Computed values

Crystal, Symmetry, Case, Theory, Remark, Result, measured
zinc monoxide(100) surface, "Pnma, #62", film thickness 19.8 Å, PBEsol, -, conduction band minimum below the vacuum level 5.11 eV, ZnO (P63mc): electron affinity = 4.45 eV
Ba2Br2HgO2, "C2/m, #12", -, PBEsol, -, volume 25.6 Å³ per atom, -
PdPtSi4V6, "Pm, #6", -, PBEsol, -, N(E) within ~0.4 eV of E_F 0.747 states/eV per atom, -
Lu4SiCCl4, P2/m, -, r2SCAN+D3(BJ), -, ΔE_mix vs. R-3m Lu2CCl2 and R-3m Lu2SiCl2 60.90 meV atom⁻¹, -
AuO2Rh(10-10) surface, "P63/mmc, #194", film thickness 8.0 Å, HSE06, -, ionization potential 5.23 eV, -
NbTi5Zn6(001) surface, "Immm, #71", film thickness 11.9 Å, MACE-MPA-0 (machine-learned potential), -, γ_surf 1.58 J/m^2, -
AuSiY(001) surface, "Pnma, #62", film thickness 11.6 Å, HSE06, -, N(E) within ~0.2 eV of E_F 0.448 states/eV per atom, -
MgCd3Zn2S6, -, "(10-10) film, about 12 Å thick ({11-20} on the underlying hexagonal axes)", TM, -, ionization potential 6.20 eV, -
fluorite-type PtSn2, -, "antimony atom occupying a platinum lattice site, substitution level 1/8", HSE06, doubtful, N(E) within ~0.4 eV of E_F 0.398 states/eV per atom, -
stannite Cu2MgSe4Sn, -, -, r2SCAN, -, cell parameter a 5.797 Å; lattice parameter c 11.43 Å, "a = 5.721, c = 11.435 Å (tetragonal)"
Au3PtSc4, "Pmmm, #47", "neutral platinum vacancy, 32-atom simulation cell", HSE06, -, N(E) within ~0.4 eV of E_F 0.483 states/eV per atom, -
Pd3Au3Cu2, Immm, "(100) surface, 3.9 Å film", r2SCAN+SOC, -, work function φ 5.02 eV, -
BaAs3, P21/c, "(010) surface, 7.8 Å film", EV93, -, ionization potential 3.47 eV, -
Ca2Al7Ga, C222, -, PBEsol, -, mean bond length at the Ga site for 4-fold coordination 2.622 Å, -
Rh5CuAl6, Immm, "(001) surface, 12.8 Å film", rev-vdW-DF2, -, work function φ 4.96 eV, -
TlBr, Cmcm, "sheet, 4 layers", HSE06, -, calculated E_gap 2.94 eV, bulk TlBr (Pm-3m): band gap = 2.8 eV